r²SCAN gives a Zn atom (neighbours O at 1.90, 1.94 and 1.99 Å; H at 1.75 Å; nearest metal Zn at 2.83 Å; 1.75 Å from the defect) at an O vacancy holding one H (charge 0; as H on metal; the missing O was bonded to 1 In and 2 Zn; nearest metals Zn at 1.8 Å, Zn at 1.9 Å, In at 2.5 Å, Zn at 2.8 Å and In at 3.0 Å) in a-InGaZnO (In:Ga:Zn = 1:1:4) (remark: not checked against measurements; a learned potential made the glass; the isotropic part lacks core polarization; this form is never the stable one in HSE06) an isotropic ⁶⁷Zn hyperfine coupling constant of 10.0 MHz, a smallest-magnitude ⁶⁷Zn A-tensor principal component of 7.8 MHz, an intermediate-magnitude ⁶⁷Zn A-tensor principal component of 9.6 MHz and a principal ⁶⁷Zn hyperfine coupling constant of largest magnitude of 12.6 MHz. r2SCAN+rVV10 gives the etch step (*Si)3CF + H(g) → (*Si)2CHF + *Si• (H• breaking the C-Si back bond, from the C side) on 4H-SiC(000-1), with one F on each top C atom (0.98 nm² cell) (remark: on the hexagonally stacked one of this polytype's two terraces) a ZPE correction to E_ads (before reaction) of 0.02 eV and a zero-point vibrational energy (ZPVE) contribution to the reaction energy from isolated reactants to product of 0.26 eV. r2SCAN+rVV10 gives AlN, layered hexagonal, buckling suppressed by constraint, cation-site dopants Ca (16.7%) and Zr (16.7%) (εxx = εyy = -2% referred to the wurtzite phase's (0001) plane, one SQS realization, Al32Ca8Zr8N48) an average QTAIM atomic charge of Al of 2.50 e, an average QTAIM atomic charge of Ca of 1.39 e, an average QTAIM atomic charge of Zr of 2.29 e and an average QTAIM atomic charge of N of -2.28 e. RPBE predicts that a single Ni adatom on the Al(110) surface (remark: the same calculation in r2SCAN+rVV10 missed its lab check on metal adatoms; the adatom is metastable, as it's lower once it enters or rearranges the surface) has an Eb of the adatom relative to the free atom (negative = bound) of -4.732 eV. G0W0@ωB97X-D3(BJ)//ωB97X-D3(BJ) predicts that gaseous C6H5I (name: iodobenzene) has a vertical ionization energy from occupied level 7 (counted from the HOMO, degenerate levels as one) of 13.2 eV, a vertical ionization energy from occupied level 8 (counted from the HOMO, degenerate levels as one) of 14.1 eV, a vertical ionization energy from occupied level 9 (counted from the HOMO, degenerate levels as one) of 14.9 eV, a vertical ionization energy from occupied level 10 (counted from the HOMO, degenerate levels as one) of 15.5 eV, a vertical ionization energy from occupied level 11 (counted from the HOMO, degenerate levels as one) of 15.8 eV and a vertical ionization energy from occupied level 12 (counted from the HOMO, degenerate levels as one) of 17.5 eV. PBE0-D3(BJ)/SMD//B3LYP-D4 predicts that Si–Si bond oxidation by H2O2 in the presence of HF in water (SiHF2-SiH3 cluster model of Si) (1 mol dm⁻³ preassociated etchant, 3 further water molecules treated explicitly, oxidation in more than one elementary step) (remark: this method missed its lab check; in ωB97M-V/SMD it lies below a neighboring minimum, so is no barrier from that side) has a Gibbs free energy difference ΔG at 25 °C of transition state 1 (Si-O formation accompanied by H transfer) with respect to the sum of the isolated reactants of 33.3 kJ/mol. binary-encounter-Bethe (BEB) theory on G0W0 levels//ωB97X-D3(BJ) predicts that gaseous Ru(vtms)(CO)4 (name: tetracarbonyl(vinyltrimethylsilane)ruthenium) (remark: not checked against measurements) has an electron-impact ionisation rate coefficient for Maxwellian electrons at kT = 2 eV of 1.1e-15 m³/s, an electron-impact ionisation rate coefficient for Maxwellian electrons at kT = 3 eV of 7.9e-15 m³/s, an electron-impact ionisation rate coefficient for Maxwellian electrons at kT = 5 eV of 4.8e-14 m³/s and an electron-impact ionisation rate coefficient for Maxwellian electrons at kT = 10 eV of 2.5e-13 m³/s. HSE06 on r2SCAN geometries gives an O atom (bonded to 1 In, 1 Ga and 2 Zn; 2.94 Å from the defect) at an O vacancy (charge +2; the missing O was bonded to 4 Zn; nearest metals Zn at 1.9 Å, Zn at 2.2 Å, Zn at 2.4 Å, Zn at 2.7 Å and Zn at 2.9 Å) in a-InGaZnO (In:Ga:Zn = 1:1:2) (remark: such values missed their lab check; a learned potential made the glass) a ¹⁷O quadrupole coupling C_Q (eQV_zz/h) of -3.13 MHz. HSE06 gives Ca_Sn in rutile stannic oxide in P4_2/mnm (charge 0, spin 1, about C2v symmetry, nucleus: Sn with 6 O at 2.00 to 2.13 Å, 2.13 Å from the atom with the most spin, mean of 2 alike) a spin density integrated over the atom's Voronoi cell of -0.006 electrons, a Ns↑ − Ns↓ in the atom's PAW sphere of -0.004 electrons, an atomic p spin population ρp (PAW sphere) of -0.007 electrons, an atomic d spin population ρd (PAW sphere) of -0.002 electrons and a Nf↑ − Nf↓ in the atom's PAW sphere of 0.001 electrons. r²SCAN predicts that Ru at the coincidence interface of Ir(111) with Ta-terminated WC-type TaN(0001) (one solute atom per 1.02 nm², matched at 16:13 surface cells, rotated by 13.9°, TaN strained by 2.7% and 2.7%) (remark: this method missed its lab check; an idealized interface, with no sites tried inside the TaN; the host has moments that may be an artifact; the conductor would break within itself first) has a change in Griffith work of interfacial separation per solute atom (Rice-Wang, negative if embrittling), solute on the iridium fracture surface of -0.15 eV and a segregation-induced change in ideal work of fracture per unit area, solute ending up on the Ir fracture surface of -0.02 J/m². r2SCAN on HSE06 geometries gives C on Al's site next to Ga on Al's site in alpha-Al2O3 in R-3c (charge +2, spin 1/2, about C1 symmetry, nucleus: Al with 6 O at 1.86 to 2.02 Å, 2.02 Å from the atom with the most spin) (remark: the isotropic part lacks core polarization) an isotropic ²⁷Al HFCC of -10.4 MHz and a b(²⁷Al) = (A∥ − A_iso)/2 of 0.69 MHz. LAK on r2SCAN geometries predicts that an O atom (bonded to 1 In and 3 Zn at 1.90 to 2.16 Å) in amorphous In-Zn mixed oxide with a molar In-to-Zn ratio of 1:3 (quenched sample no. 7, free of defects) (remark: such values missed their lab check; a learned potential made the glass) has a ¹⁷O quadrupole coupling C_Q (eQV_zz/h) of 3.32 MHz. rev-vdW-DF2 gives CH2CHC on the Si-terminated (110) surface of Mo5Si3 a smallest bond length between C of the adsorbate and Si of the surface of 1.92 Å, a smallest bond length between C of the adsorbate and Mo of the surface of 2.10 Å, a longest C–C bond in the adsorbed species of 1.52 Å and a carbon–hydrogen bond length in the adsorbate of 1.10 Å. r2SCAN+rVV10 gives the band of the Si-N stretch of NH2 bonded to Si (2 modes per cell) at the reacting site before the step N-H* + SiMe3(NMe2) → N-SiMe3* + HNMe2 on β-Si3N4(10-10) with 4.5 NH2 and 4.5 NH per nm² (1.3 nm² cell) (remark: such values missed their lab check in r2SCAN+rVV10) a lowest harmonic frequency in the band of 810 cm^-1, a ν̃_harm of the band's highest-wavenumber component of 843 cm^-1, a harmonic vibrational frequency for an electric field normal to the surface of 842 cm^-1 and a ν̃_harm for in-plane polarised light of 832 cm^-1. RPBE//rev-vdW-DF2 gives CH3 adsorbed on Al/Sc-terminated Al3Sc(111) precovered with 2.5 Me-amd per nm² (2.03 nm² cell, Me-amd: N,N'-dimethylacetamidinate) (remark: the same calculation in rev-vdW-DF2 missed its lab check on clean surfaces; the clean surface's cell may differ in width) an E_ads − E_ads(clean surface), positive if weaker of 0.33 eV. r²SCAN predicts that an extra Be atom in amorphous Cu50Ta50 (relaxed from the largest voids, mean over sites) (remark: not checked against measurements; a learned potential made the glass) has a dissolution energy relative to bulk Be of -0.15 eV and a solution energy at the saddle point of the lowest-barrier hop, relative to bulk Be of 0.57 eV. r2SCAN on HSE06 geometries predicts that a Ga_Al-C_N pair in aluminum nitride (charge 0, spin 1/2, about C1 symmetry, nucleus: C with 1 Ga at 1.93 Å and 3 Al at 1.94 to 2.04 Å, part of the defect and with the most spin) (remark: in a test radical the isotropic part was over 25% off the all-electron value) has a ¹³C Fermi contact term a of 69.2 MHz and a b(¹³C) (where A∥ = a + 2b) of 55.9 MHz. r2SCAN on r2SCAN+rVV10 geometries predicts that the reaction Si-O + HBr → Si-Br + H-O of one molecule with one Si-O bond in amorphous phase of Hf2Si2O5N2 (minimum over the sampled bonds of this type) (remark: the same calculation in r2SCAN+rVV10 missed its lab check on reaction energies; a learned potential made the glass; the search is unsure in glasses with a metal; the attacked bond doesn't fully break) has an energy of the product minus that of the free molecule plus the empty glass of 0.44 eV. ωB97M-V//ωB97X-D3(BJ) predicts that the gas-phase ligand exchange BBr3 + SiCl(CH3)3 → BBr2Cl + SiBr(CH3)3 (remark: not checked against measurements) has a ΔH‡(298 K) relative to separated reactants on the singlet surface of 95.4 kJ/mol. PBEsol predicts that the band of the rock of CH3 bonded to C (mixed with the C-C stretch of CH3 bonded to C; rock of CH2 bonded to C and N; the higher in wavenumber of 2 such; 7 modes per cell) at the reacting site after the step Si-H* + Hf(NEt2)4 → Si-Hf(NEt2)3* + HNEt2 on Si(100)-(2×1) with the dangling bond of each dimer atom saturated by H (slab model with a cell area of 1.2 nm²) (remark: the product may have lower forms) has a mean harmonic wavenumber weighted by IR intensity of 1063 cm^-1. rev-vdW-DF2//r2SCAN+rVV10 gives the etch reaction SnF4(s) + N2H4(g) → SnF4(N2H4)(g) of SnF4(s) in I4/mmm (remark: only r2SCAN+rVV10 has a lab check's verdict) an overall reaction energy per atom removed of 0.18 eV. LAK on r2SCAN geometries gives a Zn atom (bonded to 4 O; to 5 O without the defect; 3.31 Å from the defect) at interstitial H (charge -1; as a hydroxyl; nearest metals Ga at 2.3 Å, Zn at 2.4 Å, In at 2.9 Å, Zn at 3.1 Å and In at 3.3 Å) in amorphous In-Ga-Zn oxide (In:Ga:Zn = 2:1:2) (remark: such values missed their lab check; a learned potential made the glass; the structure isn't a minimum in HSE06; metals trap two of the electrons, and in HSE06 such forms are almost never as stable as charge +1; includes a lasting rearrangement of the glass) a QCC C_Q for Zn-67 of -16.4 MHz. HSE06 on r2SCAN geometries gives an O atom (bonded to 1 In and 2 Ga; to 1 In and 3 Ga without the defect; 3.15 Å from the defect) at interstitial H (charge +1; as a hydroxyl; nearest metals Zn at 2.4 Å, In at 2.6 Å, Zn at 2.8 Å, Ga at 3.2 Å and Ga at 3.4 Å) in amorphous In-Ga-Zn oxide (In:Ga:Zn = 3:2:1) (remark: such values missed their lab check; a learned potential made the glass) a ¹⁷O quadrupole coupling C_Q (eQV_zz/h) of 4.17 MHz. RPBE + harmonic transition-state theory on rescaled rev-vdW-DF2 geometries and vibrations predicts that diffusion of subsurface O toward the stepped Ir(211) surface (15.1 at./nm² of adsorbed O (11 per simulation cell), weakest-bound atom migrating from the deeper (2.15–4.3 Å) to the shallower (≤ 2.15 Å) subsurface region, most stable site in each, others as surface spectators) (remark: not checked against measurements) has a log₁₀ k (T = 200 °C, k in s⁻¹) of -3.3, a log₁₀ k (T = 300 °C, k in s⁻¹) of -0.4 and a log₁₀ k (T = 400 °C, k in s⁻¹) of 1.7.